| compound | case | functional | remark | energy cost of forcing the molecule through the layer, with respect to the gas [eV] |
|---|---|---|---|---|
| SiH3N(CH3)2/NiSi(111) adsorption system (Ni/Si-terminated, 3.5 N(CH3)2/nm² preadsorbed) | A = 1.16 nm² | optB88-vdW//rev-vdW-DF2 | a rough estimate, and no saddle; the path's top lies elsewhere | 0.51 |